First-principles data

MoSeTe (R3m), two-dimensional crystal, 1 layer; r2SCAN (remark: doubtful); ionization potential: 5.72 eV
WMo3O12 (Amm2), two-dimensional crystal, 2 layers; rev-vdW-DF2 (remark: doubtful); ionization potential: 8.20 eV
KInS2 (I-42d), (110) surface, 7.6 Å film; PBE; ionization potential: 5.01 eV
2H-SnS2 (P-3m1), two-dimensional crystal, 1 layer; PBE+D3(BJ); ionization potential: 6.76 eV [expt.: SnS2 (P-3m1): ionisation energy = 6.54 eV]